Within PBEsol, B3 ZnO is found to have a Poisson's ratio (Hill average) of 0.375, a longitudinal speed of sound in a polycrystal of 5.894 km/s, a transverse speed of sound in a polycrystal of 2.632 km/s and an elastic Debye temperature of 387.9 K. In experiments on ZnO (P63mc), the longitudinal speed of sound is 6.4 km/s (300 K). In experiments on ZnO (ZnO structure, P63mc), the transverse speed of sound is 2.8 km/s (polycrystal). In experiments on ZnO (wurtzite, P63mc), the Poisson's ratio is 0.35 (Voigt average from measured single-crystal stiffnesses) and the Debye temperature is 400 K (300 K).